Q: What does r2SCAN+D3(BJ)-ATM give for VPd3 (P63/mmc)?
A: The density of states N(E) averaged over approximately EF ± 0.4 eV is 0.772 states/eV per atom, the spin polarisation of the electronic states near the Fermi level is 54.91 % and the maximum atom-resolved spin moment is 1.417 μB.

Q: What does GGA-PBEsol give for ordered Ba₂Sr₀.₅Ca₀.₅NBi (Cmmm, orthorhombic)?
A: The ΔH_mix relative to Ba₂SrNBi (P4/mmm) and Ba₂CaNBi (P4/mmm) is -2.538 meV/atom.

Q: What does HISS give for a neutral native O interstitial in HfFe₂PbO₆ (Amm2, orthorhombic) (30-atom cell) (remark: not the ground state)?
A: The computed max. energy gap near EF is 2.366 eV, the computed energy gap between occupied and unoccupied states is 2.366 eV, the total spin magnetic moment of the cell is 30 μB and the maximum atom-resolved spin moment is 4.033 μB.

Task: estimate the r²SCAN result for AuIrHf₄ (P4/mmm, tetragonal).
Answer: unit-cell edge length a 3.240 Å and c 11.16 Å

Q: What does r²SCAN give for the (100) surface of In2Ga2S5Se (C2) (4.6 Å film)?
A: The electron affinity is 5.11 eV.

Task: estimate the N12 result for the (010) surface of Pd2Au3In8 (Cmmm) (13.0 Å film).
Answer: surface energy per unit area 0.84 J/m^2

Q: What does r²SCAN give for B₆P₅As (Cm, monoclinic)?
A: The unit-cell edge length a is 16.80 Å, the lattice constant b is 3.235 Å and the c is 5.604 Å.

Q: What does HSE give for AlGaBAs₃ (Imm2, orthorhombic) (remark: doubtful)?
A: The electron band mass is 0.35 m_0.